Computed values

According to r2SCAN+rVV10, the band of the bend of OH bonded to Si (mixed with the Si-O stretch of OH bonded to Si; one mode per cell) at the reacting site before the step O-Hf(OMe)3* + H2S → O-Hf(OMe)2(SH)* + MeOH (earlier: Hf(OMe)4 monomer binds at O-H and loses OMe as MeOH) on hydroxylated α-cristobalite SiO₂(101) (single silanols, 4.9 OH/nm²) (1.6 nm² cell) (remark: such values missed their lab check in r2SCAN+rVV10) has a vibrational frequency in the harmonic approximation of 900 cm-1.

At the r²SCAN level, the H–Mg complex (Hᵢ–Mg_Al) in aluminum nitride (AlN) (charge 0, Cs symmetry, local vibrational mode: the 3rd highest of 3, a bend or wag of H across its bond to N) shows a vibrational frequency in the harmonic approximation of 1002 cm-1.

At the r2SCAN+rVV10 level, the band of the antisymmetric Si-N stretch of NH bonded to two Si (one mode per cell) at the reacting site before the step Ru(chd)(CO)3 → Ru(chd)(CO)2* + CO (chd = 1,3-cyclohexadiene) on β-Si₃N₄(0001) (NH₂: 6.0 nm⁻², NH: 6.0 nm⁻²) (1.5 nm² cell) (remark: such values missed their lab check in r2SCAN+rVV10; less sure, as it couples to atoms that were held) shows a vibrational frequency in the harmonic approximation of 949 cm-1.

According to r²SCAN, the O–N complex (O_As–N_As) in gallium arsenide (GaAs) (charge +1, Cs symmetry, local vibrational mode: the highest of 6, mainly a stretch of Ga-N) has a vibrational frequency in the harmonic approximation of 527 cm-1, a harmonic wavenumber for a supercell of 64 lattice sites with single-k-point sampling of 515 cm-1 and a harmonic frequency ω with nitrogen-15 substituted for the defect's nitrogen-14 atom of 511 cm-1.